Simulation summary

When a neutral Ru vacancy in PuRu2 in Fd-3m (24-atom cell, Ru-rich) is calculated with MACE-MPA-0 (machine-learned potential), the energy of formation is 1.3 eV.

We ran PET-MAD-S 1.6 (machine-learned potential) on the neutral point defect V$_{\mathrm{Si}}$ in Ba$_{2}$SiSe$_{5}$ in Cm (32-atom cell, from the pure elements) (remark: doubtful: the cell, or its vacuum, may be too small for this result) and found that its energy of formation is 3.3 eV.

We ran PBEsol on the neutral point defect Sn$_{\mathrm{Ge}}$ (site 5 of 7) in SnGe$_{11}$ in Pmm2 (24-atom cell, Ge-rich) and found that its energy of formation is 0.0 eV.

When the neutral point defect V$_{\mathrm{Cu}}$ (next to 1 Au, 1 Cu and 6 Sn) in CoAu$_{2}$Cu$_{3}$Sn$_{6}$ in P3m1 (36-atom cell, from the pure elements) is calculated with r2SCAN, the energy of formation is 0.4 eV.

When the neutral point defect V$_{\mathrm{In}}$ (next to 4 P) in In$_{3}$GaP$_{2}$Sb$_{2}$ in R3m (32-atom cell, from the pure elements) is calculated with HSE06 (remark: doubtful: it includes the strain energy of another functional's geometry), the energy of formation is 4.5 eV.

We ran r2SCAN+rVV10 on a neutral Ti vacancy (site 2 of 2) in ZrTi2VN4 in F222 (32-atom cell, from the pure elements) and found that its energy of formation is 3.0 eV.

When the neutral point defect V$_{\mathrm{Pt}}$ in MgRh$_{2}$Pt in P4/mmm (32-atom cell, from the pure elements) is calculated with HSE06 (remark: doubtful: it includes the strain energy of another functional's geometry), the energy of formation is 3.0 eV.

We ran PET-OMat-S (machine-learned potential) on a neutral Sr interstitial in Sr3Au4Al2 in C2/m (27-atom cell, from the pure elements) and found that its energy of formation is 1.7 eV.

When the neutral point defect V$_{\mathrm{Ir}}$ (site 3 of 3) in TiIr$_{5}$ in Cmmm (36-atom cell, Ir-rich) is calculated with PBEsol, the energy of formation is 2.7 eV.

We ran SCAN on the neutral point defect V$_{\mathrm{Fe}}$ in marcasite iron(II) disulfide (24-atom cell, Fe-rich) (remark: doubtful: it includes the strain energy of another functional's geometry) and found that its energy of formation is 3.2 eV.

When the neutral point defect Al$_{\mathrm{Sb}}$ in InAlAsSb in P3m1 (36-atom cell, from the pure elements) is calculated with HSE06 (remark: doubtful: it includes the strain energy of another functional's geometry), the energy of formation is 2.9 eV.

When the neutral point defect V$_{\mathrm{Te}}$ in TaPd$_{6}$Te in P4/mmm (32-atom cell, from the pure elements) is calculated with r2SCAN, the energy of formation is 1.4 eV.

We ran PBEsol on the neutral point defect V$_{\mathrm{Ga}}$ in Sc$_{3}$ZnGa$_{2}$ in P4/mmm (24-atom cell, from the pure elements) and found that its energy of formation is 1.7 eV.

We ran MACE-MPA-0 (machine-learned potential) on a neutral Pt vacancy (5-fold site) in Zr2Pt3NiSi4 in P-4m2 (40-atom cell, from the pure elements) and found that its energy of formation is 2.7 eV.

When the neutral point defect v$_{\mathrm{N}}$ (next to 3 Cr and 3 V) in CrV$_{2}$WN$_{4}$ in P$\bar{6}$m2 (32-atom cell, from the pure elements) is calculated with PBEsol, the energy of formation is 2.4 eV.

When the neutral point defect V$_{\mathrm{S}}$ (site 4 of 6) in MgCd$_{3}$S$_{3}$Te in Cm (32-atom cell, from the pure elements) is calculated with r2SCAN, the energy of formation is 2.9 eV.